Relaxed structures from a DFT study of the aqueous equilibrium [Zr(OH)4(H2O)2] + C6H5NO2 ⇌ [Zr(C6H4NO2)(OH)3(H2O)] + 2 H2O; ligand, in any protonation state: picolinate

They can include metastable forms and fragments. Learned potentials proposed many of the starting structures.

A dissolved species (6 C, 9 H, 1 N, 6 O and 1 Zr atoms, singlet), relaxed in B3LYP-D4 in a continuum of water:
23
pbc="F F F"
Zr -0.059 -1.51 -1.259
N -0.416 0.368 0.205
C -1.073 1.491 -0.109
C -1.252 2.525 0.812
C -0.728 2.382 2.096
C -0.044 1.208 2.422
C 0.088 0.224 1.447
C 0.799 -1.084 1.701
O 0.81 -1.888 0.689
O 1.308 -1.329 2.796
H -1.465 1.563 -1.125
H -1.795 3.424 0.516
H -0.851 3.174 2.838
H 0.382 1.05 3.413
O 0.787 -3.12 -2.101
O -0.472 -0.278 -2.772
O 2.033 -0.414 -1.384
O -1.87 -2.236 -0.856
H 1.711 -3.343 -2.273
H -0.29 0.656 -2.942
H 2.776 -0.806 -0.896
H 2.371 -0.209 -2.271
H -2.751 -1.848 -0.946

A dissolved species (6 C, 11 H, 1 N, 7 O and 1 Zr atoms, singlet), relaxed in B3LYP-D4 in a continuum of water:
26
pbc="F F F"
Zr -0.971 -0.63 2.288
N 0.693 0.813 -0.89
C 0.583 1.685 -1.897
C 1.16 1.462 -3.149
C 1.883 0.286 -3.347
C 2.004 -0.62 -2.291
C 1.389 -0.323 -1.072
C 1.493 -1.297 0.088
O 2.289 -2.239 0.013
O 0.736 -1.084 1.105
H 0.01 2.595 -1.692
H 1.04 2.199 -3.946
H 2.348 0.073 -4.312
H 2.56 -1.55 -2.404
O 0.11 -0.452 3.962
O -2.657 0.298 2.86
O -1.609 -2.521 2.501
O -0.418 1.41 1.429
O -1.979 -0.789 0.132
H -0.116 0.05 4.757
H -2.954 1.198 2.669
H -2.087 -3.075 1.87
H -1.127 2.059 1.301
H 0.024 1.248 0.518
H -1.505 -0.318 -0.575
H -2.897 -0.479 0.08

A dissolved species (6 C, 11 H, 1 N, 7 O and 1 Zr atoms, singlet), relaxed in B3LYP-D4 in a continuum of water:
26
pbc="F F F"
Zr -0.935 0.276 -2.362
N 0 0.423 1.327
C 0.648 1.172 2.228
C 1.194 0.59 3.367
C 1.052 -0.787 3.546
C 0.37 -1.543 2.588
C -0.157 -0.91 1.468
C -0.914 -1.667 0.389
O -1.343 -0.977 -0.594
O -1.08 -2.883 0.54
H 0.716 2.239 2.009
H 1.718 1.211 4.094
H 1.471 -1.274 4.43
H 0.242 -2.619 2.698
O -2.867 0.455 -2.885
O 1.32 -0.042 -1.62
O -0.828 1.691 -0.792
O -0.503 -1.456 -3.339
O -0.177 1.562 -3.723
H -0.384 2.536 -0.946
H -0.14 -2.28 -2.989
H -3.469 1.155 -2.598
H 1.948 -0.39 -2.273
H 0.741 1.855 -3.799
H -0.383 0.943 0.444
H 1.759 0.719 -1.207

A dissolved species (6 C, 7 H, 1 N, 5 O and 1 Zr atoms, singlet), relaxed in B3LYP-D4 in a continuum of water:
20
pbc="F F F"
Zr -0.488 0.386 2.113
N 0.168 0.14 -0.167
C 0.995 0.967 -0.818
C 1.33 0.764 -2.158
C 0.785 -0.33 -2.83
C -0.079 -1.191 -2.146
C -0.361 -0.917 -0.811
C -1.277 -1.769 0.034
O -1.414 -1.346 1.255
O -1.828 -2.767 -0.423
H 1.397 1.81 -0.25
H 2.008 1.458 -2.657
H 1.028 -0.514 -3.879
H -0.528 -2.058 -2.63
O 1.433 0.347 2.599
O -1.391 -0.003 3.834
O -1.163 2.192 1.652
H -2 -0.651 4.211
H 2.174 0.676 2.07
H -0.788 2.802 0.999

A dissolved species with 12 outer waters (6 C, 33 H, 1 N, 18 O and 1 Zr atoms, singlet), relaxed in B3LYP-D4 in a continuum of water:
59
pbc="F F F"
Zr -0.467 0.412 0.199
N -1.005 2.636 0.935
C -1.215 3.686 0.132
C -1.521 4.952 0.636
C -1.609 5.125 2.018
C -1.391 4.026 2.853
C -1.093 2.798 2.27
C -0.848 1.553 3.087
O -0.594 0.499 2.379
O -0.897 1.573 4.317
H -1.135 3.506 -0.94
H -1.685 5.782 -0.053
H -1.844 6.103 2.442
H -1.451 4.111 3.938
O 0.369 -1.448 0.143
O -0.213 1.205 -1.607
O 1.637 1.163 0.723
O -2.377 -0.171 0.05
H 1.304 -1.674 0.323
H 0.358 1.94 -1.925
H 2.092 0.632 1.436
H 2.269 1.178 -0.042
H -2.798 -0.743 0.735
O 0.613 -1.616 3.652
H 0.397 -2.419 3.156
H 0.067 -0.909 3.235
O 3.034 -1.432 -2.335
H 2.122 -1.778 -2.52
H 3.604 -1.774 -3.04
O 0.457 -2.333 -2.451
H -0.051 -1.663 -2.974
H 0.371 -2.016 -1.514
O -3.25 -2.023 1.911
H -2.573 -2.652 1.548
H -4.106 -2.439 1.732
O -1.09 -0.389 -3.65
H -0.783 0.259 -2.969
H -1.918 -0.755 -3.259
O -1.242 -3.518 0.837
H -0.622 -2.769 0.638
H -1.507 -3.825 -0.055
O 2.876 -0.457 2.477
H 2.137 -0.897 2.959
H 3.099 -1.092 1.762
O -1.753 -3.926 -1.915
H -0.911 -3.513 -2.222
H -1.862 -4.735 -2.438
O 3.291 1.136 -1.429
H 3.221 0.23 -1.824
H 4.234 1.277 -1.254
O 3.116 -2.175 0.312
H 3.23 -1.973 -0.648
H 3.26 -3.128 0.401
O -3.211 -1.505 -2.211
H -2.935 -1.023 -1.392
H -2.818 -2.398 -2.113
O 1.626 3.076 -2.46
H 1.658 3.839 -1.864
H 2.33 2.468 -2.134

A dissolved species with 12 outer waters (6 C, 33 H, 1 N, 18 O and 1 Zr atoms, singlet), relaxed in B3LYP-D4 in a continuum of water:
59
pbc="F F F"
Zr -0.076 0.61 -0.275
N -0.653 2.088 1.541
C -1.2 3.303 1.414
C -1.502 4.095 2.524
C -1.221 3.604 3.799
C -0.651 2.334 3.928
C -0.385 1.608 2.771
C 0.208 0.221 2.795
O 0.382 -0.31 1.635
O 0.477 -0.335 3.867
H -1.396 3.647 0.398
H -1.948 5.08 2.38
H -1.444 4.2 4.686
H -0.417 1.906 4.902
O 0.87 -0.801 -1.393
O -0.266 2.165 -1.554
O 1.975 1.563 0.141
O -1.964 -0.018 -0.334
H 1.464 -0.484 -2.112
H 0.508 2.685 -1.832
H 2.676 0.981 0.55
H 2.36 1.987 -0.667
H -2.449 -0.583 -0.985
O 2.543 2.64 -2.268
H 2.513 1.836 -2.842
H 3.335 3.132 -2.53
O -1.771 1.61 -3.728
H -1.906 2.433 -4.222
H -1.239 1.868 -2.929
O -0.089 -0.242 -4.879
H -0.709 0.446 -4.532
H -0.319 -1.048 -4.366
O -3.034 -0.513 2.102
H -3.99 -0.368 2.04
H -2.678 -0.292 1.2
O -2.366 -3.123 2.529
H -2.335 -3.537 1.653
H -2.633 -2.184 2.356
O 3.712 -0.117 1.277
H 4.641 0.012 1.035
H 3.434 -0.961 0.823
O 0.168 -3.103 3.633
H 0.368 -2.145 3.733
H -0.743 -3.121 3.251
O 1.751 -4.142 1.687
H 1.166 -3.759 2.394
H 1.199 -4.795 1.232
O 2.78 -2.267 -0.045
H 2.036 -1.811 -0.508
H 2.362 -2.923 0.563
O 2.227 0.27 -3.582
H 2.958 -0.182 -4.028
H 1.422 0.122 -4.151
O -3.158 -1.608 -2.215
H -3.625 -2.363 -1.827
H -2.302 -1.974 -2.548
O -0.651 -2.294 -3.039
H -0.331 -3.207 -3.09
H -0.082 -1.836 -2.361
